* SnCdAg<sub>2</sub>S<sub>4</sub> in Pm, +1.5% uniaxial strain along [100]: HSE12s computed band gap 0.52 eV
* Sc<sub>2</sub>RbF<sub>7</sub> in Cmmm: r²SCAN+D3(BJ)-ATM (remark: doubtful) directionally averaged hole effective mass (harmonic mean) 4.545 m₀
* Cu<sub>2</sub>AlTi in P4/nmm: EAM (force field) (remark: doubtful: it relaxed to a cell whose proportions differ from the given one's by over 8%; without LO-TO splitting) top zone-centre optical mode 275 cm⁻¹
* Al<sub>2</sub>GaTa in I4/mmm: optB88-vdW V/N 16.1 Å^3/atom
* Ga3AlP2Sb2 in R3m, -1.2% uniaxial strain along [11-20]: r2SCAN mean transverse strain ε<sub>trans</sub> 0.311 %
* MoYN<sub>3</sub> in Ama2: WC (remark: doubtful: it includes the strain energy of another functional's geometry) enthalpy of formation -1.22 eV per atom
* Au4GeBi2S in I-42m, on the lattice of In4GeBi2S: HISS D(E) averaged from about 0.2 eV below to about 0.2 eV above E<sub>F</sub> 0.571 states/eV per atom
* BiAu<sub>5</sub>F<sub>8</sub> in C2/m: PBEsol enthalpy of formation -0.87 eV per atom
* Zn<sub>3</sub>HgSe<sub>2</sub>Te<sub>2</sub> in R3m, +1% uniaxial strain along [1-100]: HSE06 computed band gap 0.45 eV
* Mn<sub>2</sub>CaP<sub>2</sub> in P-3m1, +0.75% uniaxial strain along [0001]: HSE06 (remark: doubtful) lowest zone-center optical phonon frequency (negative if imaginary) 124.1 cm⁻¹
* AlAgSr<sub>2</sub> in Fm-3m, on the lattice of Sr2AgZn: LDA computed band gap 0.00 eV
* La<sub>3</sub>As<sub>2</sub>Te in Immm: PBEsol enthalpy of formation -1.60 eV per atom
* orthorhombic bismuth metasilicate in Cmc2<sub>1</sub>, -1.5% biaxial strain in the (100) plane: r2SCAN static ε<sub>r</sub> 34.8 [observed: unstrained Bi2SiO5 (orthorhombic, Cmc21): static permittivity 30]
* AlYLi<sub>2</sub>SeS<sub>3</sub> in Pm: PET-OMat-S+D3(BJ) (machine-learned potential) bulk elastic modulus 57 GPa
* ordered Li<sub>3</sub>Sb<sub>0.25</sub>As<sub>0.75</sub> in Pm-3m: LDA directionally averaged hole effective mass (harmonic mean) 0.326 m₀
* Cr<sub>2</sub>NbSi in Ama2, on the lattice of Ta2NbSi: AM05 total magnetic moment per atom 0.00 μB/atom